## orthorhombic La1 Ni2 Sn4 Sr1 [Amm2]
r2SCAN results
optical dielectric constant (real part, 633 nm): 2.2
imaginary part of the dielectric constant at a wavelength of 633 nm: 15

## cubic N1 Ti1 Zr3 [Pm-3m]
r2SCAN results
Zr-4d N(EF) per eV per Zr atom: 0.43
Ti-3d N(EF) per eV per Ti atom: 0.99
N-2p N(EF) per eV per N atom: 0.026

## tetragonal As1 Pd5 Tl1 [P4/mmm]
r2SCAN results
calculated band gap including spin-orbit coupling: 0.00 eV

## monoclinic In2 Pd2 Y1 [P2₁/m]
r2SCAN results
Bader partial charge averaged over Y sites: 1.75 e
Bader partial charge averaged over Pd sites: -1.03 e
Bader partial charge averaged over In sites: 0.16 e

## BaIn3Ga [I4mm]
r2SCAN results
450 nm reflectance: 66 %
550 nm reflectance: 61 %
633 nm reflectance: 59 %
650 nm reflectance: 59 %

## tetragonal Au4 Ba2 Sn3 Zn1 [P-4m2]
r2SCAN results
Ba-5d N(EF) per eV per Ba atom: 0.56
Au-5d N(EF) per eV per Au atom: 0.096
Zn-3d N(EF) per eV per Zn atom: 0.004
Sn-5s N(EF) per eV per Sn atom: 0.042
Sn-5p N(EF) per eV per Sn atom: 0.54

## triclinic C₅H₇N₃OS [P-1]
HSE06 results
calculated direct band gap: 5.09 eV
calculated band gap including spin-orbit coupling: 5.05 eV

## FeGeSe [P21/c]
r2SCAN results
occupation n_3d per Fe atom: 7.0
Fe 3d-band center vs. VBM (occupied states): -1.23 eV
occupation n_4s per Ge atom: 1.6
Ge 4s-band center vs. VBM (occupied states): -7.86 eV
occupation n_4p per Ge atom: 2.5
Ge 4p-band center vs. VBM (occupied states): -3.13 eV